DFT results

orthorhombic copper germanium selenide(010) slab, 17.5 Å thick film | r2SCAN meta-GGA | E_vac − E_F 4.8 eV
MgLaPt (space group P4/nmm), (100) surface, 6.3 Å film | TM | E_vac − E_F 3.3 eV
Mg2LaZn2Sn2, (11-20)-oriented film, approximately 9 Å thick, indexed in the unit cell of the ordered structure | r2SCAN meta-GGA | E_vac − E_F 3.9 eV
Fe3Co3Pt2Ni2(110) slab (space group P4mm, no. 99), 5.9 Å thick film | HSE06 hybrid DFT | E_vac − E_F 4.8 eV
CoNi2Sn4(110) slab (space group C2/m, no. 12), 7.6 Å thick film | GAM | E_vac − E_F 4.2 eV
ZrTi4Ir(100) slab (space group C2/m, no. 12), 16.1 Å thick film | rev-vdW-DF2 | E_vac − E_F 3.5 eV
PtCuAl4(001) slab (space group C2/m, no. 12), 7.0 Å thick film | GGA-PBEsol | E_vac − E_F 4.5 eV
AuCu2SiS4(100) slab (space group I-42m, no. 121), 8.0 Å thick film | GGA-PBEsol | E_vac − E_F 6.1 eV
CrCoB(110) slab (space group Fmmm, no. 69), 5.3 Å thick film | GGA-PBEsol | E_vac − E_F 4.5 eV
CaLaCuGa(110) slab (space group F-43m, no. 216), 12.8 Å thick film | GGA-PBEsol | E_vac − E_F 3.1 eV
Hf2NiC (space group Cmcm), (001) surface, 6.7 Å film | GGA-PBEsol | E_vac − E_F 3.6 eV
SrPtAuSn2(100) slab (space group P4/nmm, no. 129), 4.7 Å thick film | TASK | E_vac − E_F 3.2 eV
CaPt2GaSn (space group P4/nmm), (100) surface, 8.5 Å film | GGA-PBEsol | E_vac − E_F 4.0 eV
PdCuGa (space group I4mm), (100) surface, 7.7 Å film | WC | E_vac − E_F 4.3 eV
TiIr2(010) slab (space group Cmmm, no. 65), 5.9 Å thick film | SCAN+rVV10 | E_vac − E_F 5.3 eV
HfAu5(110) slab (space group C2/m, no. 12), 14.4 Å thick film | TM | E_vac − E_F 5.0 eV
MnFeAl2(110) slab (space group Cmcm, no. 63), 8.1 Å thick film | r2SCAN meta-GGA (remark: doubtful) | E_vac − E_F 4.6 eV
HfZr2Cr2N5(100) slab (space group C2/m, no. 12), 10.4 Å thick film | GGA-PBEsol | E_vac − E_F 3.7 eV
Zr5C4N(010) slab (space group Immm, no. 71), 9.3 Å thick film | HSE06 hybrid DFT | E_vac − E_F 3.4 eV
IrCoGe4 (space group P4/mmm), (101) surface, 13.3 Å film | r2SCAN meta-GGA | E_vac − E_F 4.8 eV
ZrPtSSe3, Y_Zr in a sheet, 1-in-6 replacement | r2SCAN meta-GGA (remark: doubtful) | E_vac − E_F 5.8 eV
Pd5SnSe2, sheet | r2SCAN meta-GGA | E_vac − E_F 5.0 eV
Y6As5Bi(010) slab (space group C2/m, no. 12), 18.6 Å thick film | GGA-PBEsol | E_vac − E_F 3.7 eV
Ir2NiCu2Al5(010) slab (space group Amm2, no. 38), 4.2 Å thick film | HSE06 hybrid DFT | E_vac − E_F 4.8 eV